{"formula": "the gas-phase reaction Al(N(CH3)2)2(EtCp) → AlH(N(CH3)2)(EtCp) + CH3NCH2", "xc": "PBE0-D3(BJ)", "remark": "not checked against measurements", "reaction enthalpy ΔrH at T = 298 K [kJ/mol]": 156.3, "entropy of reaction at 298 K and 1 bar [J/(mol K)]": 187}
{"formula": "appearance of F⁺ from gaseous SiHFI under electron impact (co-products: SiHI + 2 e⁻)", "xc": "PBE0-D3(BJ)//ωB97X-D3(BJ)", "remark": "not checked against measurements", "Eth (thermochemical, 0 K) [eV]": 22.48}
{"formula": "(11-26) twin–matrix interface in TaN (structure type WC)", "xc": "r²SCAN + Landauer transport", "remark": "this method missed its lab check on pure metals' clean boundaries; sensitive to the cell, as the crystal has few channels", "area-normalized resistance [fΩ m²]": 183, "electron reflection coefficient R (mean) [%]": 81.9, "ballistic Landauer conductance per unit area [×10¹⁵ S/m²]": 0.004465}
{"formula": "a-Si3N4 surface bearing 4.3 NH2 groups and 4.3 NH groups per nm²", "case": "octylphosphonic acid adsorbed, in-plane cell area 2.33 nm²", "xc": "r²SCAN+rVV10", "remark": "not checked against measurements; one patch of a glass that a learned potential made; the slab has a lower form", "E_ads of the molecule (negative = bound) [eV]": -1.89}
{"formula": "gas-phase abstraction MoH2Cp2 + NH2 → MoHCp2 + NH3", "xc": "r²SCAN-D4//ωB97X-D3(BJ)", "remark": "the same calculation in ωB97M-V missed its lab check on activation energies", "ΔH‡(298 K) relative to separated reactants on the doublet surface [kJ/mol]": -14.5}
{"formula": "cuprite (Cu2O)", "case": "complex of a N-on-O substitution and a vacancy on the O sublattice, q = -1", "xc": "r2SCAN", "remark": "such values missed their lab check, which had only other elements", "initial-state Cu 2p BE shift vs. pristine bulk (one atom, 4.7 Å from defect center) [eV]": -0.33}
{"formula": "saddle point for the gas-phase Ni(CH2CHCH2)2 + AlH3 → NiH(CH2CHCH2) + AlH2(CH2CHCH2) ligand-exchange reaction", "case": "step 2 of 2 along the singlet reaction coordinate", "xc": "ωB97X-D3(BJ)", "separation of the aluminum and carbon atoms between which the reaction forms a bond [angstrom]": 2.00, "Al-C Mayer bond order (bond formed by the reaction)": 0.98}
{"formula": "polar orthorhombic (Pca21) HfO2 with Ti on 6.25% of the cation sites", "case": "cell and ions relaxed to zero stress, single Hf30Ti2O64 SQS cell, single-domain state, 1 along the long axis, 3 along P measured from the fluorite phase", "xc": "HSE06", "remark": "not checked against measurements", "elastic modulus C44 [GPa]": 93, "elastic modulus C55 [GPa]": 76, "elastic modulus C66 [GPa]": 127}
{"formula": "the reaction HCOOH* → HCO* + OH* on Mo(110) precovered with 10.7 F per nm²", "case": "1.12 nm² cell", "xc": "r²SCAN+rVV10//rev-vdW-DF2", "remark": "the same calculation in rev-vdW-DF2 missed its lab check on clean surfaces' barriers; the layer rearranges into a higher form than its reference, and a lower one may exist; the layer has a lower arrangement that the search missed; the barrier may be too high, as the path starts above the reactants' lowest state", "ETS − EIS, with the adsorbed reactant as initial state [eV]": 0.51, "reverse barrier height, Eb,rev, from products at infinite separation on the surface [eV]": 2.21}
{"formula": "In1 P1", "case": "Si-on-P substitution, global-minimum configuration found for each charge state", "xc": "HSE06", "lowest principal elastic dipole moment at charge 0 (positive sign: defect expands the lattice) [eV]": -1.1, "P2 (q = 0), elastic dipole tensor eigenvalue with P1 ≤ P2 ≤ P3 (positive for expansion) [eV]": 4.0, "elastic dipole tensor, max. principal value (q = 0, > 0 for expansion) [eV]": 4.0}
{"formula": "2,2,6,6-tetramethyl-3,5-heptanedione (enol) adsorbed on amorphous HfO2 with 6.7 OH per nm²", "case": "adsorbed without dissociation, 0.42/nm²", "xc": "rev-vdW-DF2//r²SCAN+rVV10", "remark": "not checked against measurements; one small patch, and a learned potential made the glass", "adsorption energy E_ads (negative = exothermic) [eV]": -1.32}
{"formula": "Lu-doped wurtzite AlN with Lu on 41.7% of cation sites", "case": "zero stress, single Al28Lu20N48 SQS, lowest-energy unconstrained switching path found, 48 f.u. reversed", "xc": "r²SCAN+rVV10", "remark": "not checked against measurements", "transition-state energy for polarization switching, relative to the initial polar state [meV per formula unit]": 52.0}
{"formula": "gas-phase DEA reaction IrHCl + e⁻ → IrCl + H⁻", "xc": "PBE0-D3(BJ)//ωB97X-D3(BJ)", "remark": "not checked against measurements", "Eth (thermochemical, 0 K) [eV]": 2.27}
{"formula": "TiO2:Si (rutile, 1 Si_Ti in 8 f.u.)", "case": "(110) layer, -2% equibiaxial strain, C2/m monodomain, rutile aristotype axes a ≤ b, constant-strain conditions at 0 K", "xc": "LDA", "remark": "the same calculation in r2SCAN+rVV10 missed its lab check; for one orientation of the dopants; undoped rutile TiO2 comes out much too soft", "mean static relative permittivity": 51.6, "out-of-plane static dielectric constant": 59.2, "zero-frequency relative permittivity along a": 49.2, "total (electronic + ionic) dielectric constant along b": 49.2, "static dielectric constant along c": 56.2}
{"formula": "the aqueous equilibrium [In(H2O)6]³⁺ + C7H6N2 ⇌ [In(C7H6N2)(H2O)5]³⁺ + H2O", "case": "ligand, in any protonation state: benzimidazole", "xc": "LC-ωPBE-D3(BJ)/SMD//B3LYP-D4 with no outer waters", "remark": "the same calculation in ωB97M-V/SMD missed its lab check; the method's mean absolute error on like measurements is 8.8 log units", "base-10 logarithm of the binding constant K at 25 °C": 6.4}
{"formula": "bare (110) face of RuAl", "case": "Cl atom (in ClSi; bonded to Si) of reacted Si2Cl6 (split into Cl3Si2 (on Ru) and 3 × Cl (on Al and Ru)), surface concentration Γ = 1.00 nm⁻²", "xc": "r²SCAN on r²SCAN+rVV10 geometries", "remark": "other products may be lower", "Q_Bader of Cl (ground state) [e]": -0.73, "final-state partial charge on Cl from Bader analysis, including the charge of the core hole [e]": -0.06, "increase in the adsorbate's Bader electron population with the core hole (an overestimate of the charge transfer)": 1.01}